According to PBEsol, Sc6IrTeSe (P-62c) has an electronic DOS in a window of about ±0.4 eV centered on the Fermi energy of 1.028 states/eV per atom.

According to PBEsol, KLa2MnO5 (Immm) (spin-parallel state) has an electronic DOS in a window of about ±0.4 eV centered on the Fermi energy of 0.195 states/eV per atom, a spin polarization near E_F of 83.54 % and a highest spin moment of any atom of 3.164 μB.

According to HSE06, Y2ScZn6Al6 (Fmmm) (-1.2% uniaxial strain along [001]) has an electronic DOS in a window of about ±0.4 eV centered on the Fermi energy of 0.217 states/eV per atom, an E_strain of 1.279 meV atom⁻¹ and an axial stress under uniaxial loading (tensile positive) of -1.946 GPa.

At the PBEsol level, ZrTa2Fe3 (P4/mmm) ((100)-layered antiferromagnetic order) shows an electronic DOS in a window of about ±0.4 eV centered on the Fermi energy of 0.894 states/eV per atom, a highest spin moment of any atom of 0.948 μB and an energy difference E − E(FM start) of 11.13 meV per Fe atom.